First-principles data

Calculations on the (1 1 0) surface of half-Heusler TiPtGe (space group F$\bar{4}$3m) (10.6 Å thick) with SevenNet-l3i5 (machine-learned potential) yield a γ$_{surf}$ of 1.40 J/m^2.

Calculations on the (0 0 1) surface of TiN (titanium(III) nitride) (4.2 Å thick) with LDA (VWN) (remark: doubtful: it includes the strain energy of another functional's geometry) yield a γ$_{surf}$ of 1.79 J/m^2.